At the r2SCAN+rVV10 level, the reaction Si-F + H2 → Si-H + HF of one molecule with one Si-F bond in FSG (SiOF) with 7 at.% F (modeled as Si$_{36}$F$_8$O$_{68}$) (at one 1.58 Å bond picked as typical, with the attacked Si bonded to F at 1.58, O at 1.60, O at 1.61 and O at 1.61 Å, and the leaving F to 1 Si) (remark: this method missed its lab check on reaction energies; the glass is a bond-switching model) shows a Δ$_r$G at 25 °C and gas partial pressures of 1 bar each, with the by-product released as a gas of 1.53 eV, a Δ$_r$G at 400 °C and gas partial pressures of 1 bar each, with the by-product released as a gas of 1.45 eV and a Δ$_r$G at 900 °C and gas partial pressures of 1 bar each, with the by-product released as a gas of 1.37 eV.

According to r²SCAN, diffusion of interstitial Al in 4H-silicon carbide (path: the lowest for long-range travel within one plane, charge +1) (remark: not checked against measurements) has a migration barrier of 1.28 eV.